{"compound": "non-crystalline InGaZnO4 formed by cooling at 3 kelvin per picosecond", "system": "O atom (bonded to 1 In, 1 Ga and 1 Zn; 2.85 Å from the defect) at an O vacancy (charge +2; the missing O was bonded to 1 In, 1 Ga and 2 Zn; nearest metals Ga at 1.9 Å, In at 2.1 Å, Zn at 2.5 Å, Zn at 2.5 Å and In at 3.7 Å)", "method": "r2SCAN", "remark": "not checked against measurements; a learned potential made the glass; without the cell's charged background, about 0.2 eV higher per unit of positive charge; with the core hole its sign may differ", "O 1s binding energy shift without final-state effects, relative to the O average in the defect-free film [eV]": -0.04, "initial-state oxygen 1s core-electron binding energy minus that of the same atom without the defect [eV]": 0.17}